First-principles data

Crystal, Symmetry, lab value, Theory, Remark, ΔE_f [eV/atom]
Co2CsP2, I4/mmm, -, GAM, -, -0.31
Mo6GaSb, Pm-3, -, HSE06, doubtful: it includes the strain energy of another functional's geometry, -0.05
Pd4RuTi3, P4/mmm, -, HSE06, -, -0.82
BeCd4SeTe4, R3m, -, PET-OMat-S (machine-learned potential), -, -0.42
Zn2Co3V, P4/mmm, -, MS2, doubtful: it includes the strain energy of another functional's geometry, -0.11
Al3Ni2, I4/mmm, Al3Ni2 (P-3m1): formation enthalpy -67.5 kcal/mol (298 K), rev-vdW-DF2, -, -0.52
PdTaHfSb3, I2_12_12_1, -, r²SCAN, -, -0.32
Al2In4AsPSb4, C2, -, LAK, doubtful: it includes the strain energy of another functional's geometry, -0.31
HHgCl3, P-1, -, PET-MAD-S 1.6+D3(BJ) (machine-learned potential), -, -0.73
Zr2Nb3Sc, P-62m, -, optB88-vdW, doubtful: it includes the strain energy of another functional's geometry, 0.21
Ti2Y2SiGe, Imma, -, LDA, doubtful: it includes the strain energy of another functional's geometry, -0.72
W3Hf, P4/mmm, -, optB88-vdW, -, 0.04
TiNb2Mg2, I4/mmm, -, r²SCAN, -, 0.12
Zn5BeS4Se2, P3m1, -, MACE-MPA-0+D3(BJ) (machine-learned potential), -, -0.82
Ti2SiMoC4, P3m1, -, BLYP, doubtful: it includes the strain energy of another functional's geometry, -0.16
BaPdGeSi2, I4mm, -, optB88-vdW, -, -0.44